Simulation summary

PBEsol gives Cl1 Cs2 Hg1 (Cmcm, no. 63) an E_f of -1.09 eV atom⁻¹.